DFT results

We ran LAK on r²SCAN geometries on the 102 O atoms in amorphous In-Ga-Zn oxide (In:Ga:Zn = 2:3:1) (defect-free, quenched sample 8) (remark: such values missed their lab check; a learned potential made the glass) and found that its average absolute nuclear quadrupole coupling constant C_Q of ¹⁷O across all sites is 3.97 MHz, its magnitude of the ¹⁷O quadrupole coupling constant C_Q averaged over the 63 atoms with 3 metal nearest neighbors is 4.70 MHz and its magnitude of the ¹⁷O quadrupole coupling constant C_Q averaged over the 39 atoms with 4 metal nearest neighbors is 2.80 MHz.
We ran r²SCAN+rVV10 on wurtzite Al0.75Sc0.25N co-doped with Zn (4.17% of cation sites) and Si (4.17% of cation sites) (stress-free, one quasi-random Al32Sc12Si2Zn2N48 cell, lowest unconstrained path found for polarization reversal in 48 formula units) (remark: not checked against measurements) and found that its polarization switching barrier is 77.2 meV per formula unit.
We ran RPBE//rev-vdW-DF2 on HCOOH* → COOH* + H* on Ru(0001) with 3.1 Me-amd per nm² (1.59 nm² cell, Me-amd: N,N'-dimethylacetamidinate) (remark: it binds differently on the clean surface; the clean surface's cell may differ in width) and found that its ΔE_TS relative to the clean surface (gas-phase reference for both) is 1.01 eV.
When the reaction PH3(g) → PH2* + H* (dissociative adsorption; PH2 goes to the In atom and H to the Sb atom) at two bonded surface atoms (bare In and bare Sb) on InSb(110) clean surface (1.80 nm² cell) is calculated with rev-vdW-DF2//r²SCAN+rVV10 (remark: r2SCAN+rVV10 missed its lab check on barriers), the barrier height referenced to the adsorbed state is 1.45 eV, the transition-state energy relative to the separated reactants is 0.92 eV and the barrier for the reverse reaction is 1.04 eV.
We ran DFT-r2SCAN on Be at the coincidence interface of Cu(111) with β-Si3N4(0001) (most stable interstitial site, one solute atom per 0.50 nm², matched at 9:1 surface cells, rotated by 0°, Si3N4 strained by -0.3% and -0.3%) (remark: not checked against measurements; an idealized interface, with no sites tried inside the Si3N4) and found that its impurity segregation energy with respect to the substitutional position in bulk Cu (negative = attractive) is -0.27 eV.
When an In atom (bonded to 6 O; 3.88 Å from the defect) at an O vacancy with one H 3.3 Å away (charge -1; as H on metal; the missing O was bonded to 3 In; the metals nearest to the vacant site are In at 1.4 Å, In at 1.9 Å, In at 2.3 Å, In at 3.1 Å and In at 3.8 Å) in glassy In2O3 is calculated with DFT-r2SCAN (remark: not checked against measurements; a learned potential made the glass; metals trap two of the electrons, and in HSE06 such forms are almost never as stable as charge +1; without the cell's charged background, about 0.2 eV higher per unit of positive charge; with the core hole its sign may differ), the initial-state ΔBE(In 1s) vs. the In mean in the defect-free film is -0.26 eV and the In 1s binding energy shift in the initial-state approximation, relative to the same atom without the defect is -0.10 eV.
We ran DFT-HSE06 on Ir on Ga's site in zinc-blende GaSb (space group F-43m) (remark: an unsure finite-size correction; spin-orbit coupling matters here, and is left out; less sure for a partly filled d or f shell; a charge may not be stable) and found that its (0/+) CTL above the VBM is 0.08 eV and its donor ionization energy (0/+) is 0.80 eV.
When isolated Al(ads) at step B (triangular microfacet) of Ag(111) is calculated with r²SCAN+rVV10 (remark: this method missed its lab check on metal adatoms; one such structure, met by chance), the E_ad from the free atom, after surface incorporation or rearrangement is -3.825 eV.
We ran LAK on r²SCAN geometries on a Ga atom (bonded to 4 O; to 5 O without the defect; 2.46 Å from the defect) at interstitial H (charge -1; as H on metal; nearest metals Ga at 1.5 Å, Ga at 2.5 Å, Ga at 2.8 Å, Ga at 3.0 Å and Ga at 3.2 Å) in glassy Ga2O3 (remark: such values missed their lab check; a learned potential made the glass; usually not the lowest form at this charge; includes a lasting rearrangement of the glass) and found that its gallium-71 quadrupolar coupling C_Q is 18.0 MHz.
We ran r²SCAN ΔSCF on F on O's site next to Mg on Zr's site in monoclinic ZrO2 (space group P21/c) (charge -1, on the O site with 3 Zr at 2.05 to 2.16 Å, atom: Mg with 6 O at 2.02 to 2.51 Å and 1 F at 2.17 Å, part of the defect) (remark: such values missed their lab check, which had only other elements; the frozen core may make Mg's shifts 10 to 20% too large) and found that its Mg 2p BE shift referenced to the magnesium-on-zirconium defect with charge -2 is 0.39 eV, its initial-state contribution to the Mg 2p core-level shift relative to substitutional Mg on the Zr site in charge state -2 is 0.35 eV and its final-state relaxation contribution to the Mg 2p BE shift (reference: Mg on the Zr sublattice at charge -2) is 0.04 eV.
When a freestanding NW (wire axis ∥ [2-1-10], D = 1.35 nm) of hexagonal Al3Ir (space group P63/mmc) (40 atoms per repeat, as Al30Ir10) is calculated with RPBE on rescaled r²SCAN geometries, the density of states at the Fermi level is 0.361 states/(eV atom).
We ran DFT-HSE06 on interstitial O near the interface of amorphous ZrO2 on amorphous Al2O3 (4.3 Å into the amorphous ZrO2 from interface 1, bonded to 1 O + 2 Zr at charge +2, bonded to 3 Zr at charge -2) (remark: one site in one model; its depth differs with its charge; this method missed its lab check) and found that its (0/-2) charge transition level above the a-ZrO2 VBM is 2.08 eV, its CTL (0/-2) depth below the a-ZrO2 CBM is 2.98 eV, its (0/-2) charge transition level above the a-Al2O3 VBM is 2.11 eV and its CTL (0/-2) depth below the a-Al2O3 CBM is 3.33 eV.